Simulation summary

Calculations on Na2FeIO6 (R3, rhombohedral) with r²SCAN yield a net magnetization of 0.00 μB/atom.

With r2SCAN+rVV10, we obtain for Sc3Cr2O3Cl9 (P-3) (remark: the magnetic order is undecided) a net magnetization of 0.35 μB/atom.

Calculations on Li2AgNbO4 (Cmcm, orthorhombic) with r²SCAN yield a net magnetization of 0.00 μB/atom.

With r²SCAN, we obtain for ReAlGe (P4/nmm) a net magnetization of 0.00 μB/atom.

Calculations on CsTl2CrTe3 (Pm, monoclinic) with r²SCAN (remark: the magnetic order is undecided) yield a net magnetization of 0.43 μB/atom.

Calculations on Ba3Al2Ge3 (Fdd2) with r²SCAN yield a net magnetization of 0.00 μB/atom.

Calculations on CuMo2O7 (P2_1, monoclinic) with r²SCAN (remark: the magnetic order is undecided) yield a net magnetization of 0.10 μB/atom.

With r2SCAN+D4, we obtain for LuTeF7 (P42_12, tetragonal) a net magnetization of 0.00 μB/atom.

With r2SCAN+U, we obtain for Sr2Ni2O5 (Pbam, orthorhombic) a net magnetization of 0.22 μB/atom.

Calculations on Li4SiO4 (P-42_1c, tetragonal) with r²SCAN yield a net magnetization of 0.00 μB/atom.

Calculations on SnCl2 (P2_1/c, monoclinic) with r2SCAN+rVV10 yield a net magnetization of 0.00 μB/atom.

Calculations on SrLaFeO4 (P4/nmm) with r2SCAN+U yield a net magnetization of 0.00 μB/atom.

With r²SCAN, we obtain for Ba2ZnWO6 (Fm-3m, cubic) a net magnetization of 0.00 μB/atom.

Calculations on Mg(BF4)I (Cm, monoclinic) with r²SCAN yield a net magnetization of 0.00 μB/atom.

With r²SCAN, we obtain for Ba2Cu2ThS5 (C2/m, monoclinic) a net magnetization of 0.00 μB/atom.

With r²SCAN, we obtain for Rb2Au3Hg (Pmma, orthorhombic) a net magnetization of 0.00 μB/atom.

With r²SCAN, we obtain for TiMoC2 (I4_1/amd, tetragonal) a net magnetization of 0.00 μB/atom.

With GGA-PBE, we obtain for LiMg3Sn2 (Pn-3m) a net magnetization of 0.00 μB/atom.

Calculations on Cs2MoO4 (Fd-3m) with HSE yield a net magnetization of 0.00 μB/atom.

With HSE, we obtain for Ho4MgS7 (Cm, monoclinic) (remark: 4f moments left out) a net magnetization of 0.00 μB/atom.

Calculations on Na2TeI6 (C2/m) with r2SCAN+rVV10 yield a net magnetization of 0.00 μB/atom.

With GGA-PBE, we obtain for Li2ZrS3 (C2/m, monoclinic) a net magnetization of 0.00 μB/atom.

With r2SCAN+rVV10, we obtain for PdICl (Pc, monoclinic) a net magnetization of 0.00 μB/atom.

With GGA-PBE, we obtain for Zr6TiMo9Si2 (P-3m1, trigonal) a net magnetization of 0.00 μB/atom.

With GGA-PBE, we obtain for LiB6 (F-43m, cubic) a net magnetization of 0.00 μB/atom.

Calculations on wurtzite MgO (P63mc) with r²SCAN yield a net magnetization of 0.00 μB/atom.

Calculations on Li2BaGe (Pmmn) with GGA-PBE yield a net magnetization of 0.00 μB/atom.

With GGA-PBE, we obtain for NaPS3 (P21/m) a net magnetization of 0.00 μB/atom.

With r²SCAN, we obtain for ordered Zr0.5Ti0.5Cu (Fm-3m, cubic) a net magnetization of 0.46 μB/atom.

With r²SCAN, we obtain for LiAlSi4O10 (P2) a net magnetization of 0.00 μB/atom.

Calculations on WIrPt2 (Pmmn, orthorhombic) with r²SCAN yield a net magnetization of 0.00 μB/atom.

With r2SCAN+rVV10, we obtain for CsFeCrF7 (P2_1, monoclinic) (remark: the magnetic order is undecided) a net magnetization of 0.20 μB/atom.